PBEsol+D3 predicts that Ga4Ge2TeSe (#82) has an energy of mixing from Ga2GeTe and Ga2GeSe in the I-42d structure of 6.882 meV/atom.